Formula & Space group & Method & Result \\
\hline
K₃S₂Se & P6̄2m & r2SCAN+rVV10 & frequency of the lowest Γ-point optical mode 42 cm-1; maximum zone-center phonon frequency with LO-TO splitting 454 cm-1 \\
AgCl₂ & Pnnm & r²SCAN & frequency of the lowest Γ-point optical mode 39 cm-1; highest Γ-point phonon frequency without LO–TO splitting 256 cm-1 \\
(H3O)Cl·H2O & Pm & r2SCAN+rVV10 & frequency of the lowest Γ-point optical mode 115 cm-1; maximum zone-center phonon frequency with LO-TO splitting 3521 cm-1 \\
Be₃F₂O₂ & Cmc2₁ & r2SCAN+rVV10 & frequency of the lowest Γ-point optical mode 128 cm-1; maximum zone-center phonon frequency with LO-TO splitting 1097 cm-1 \\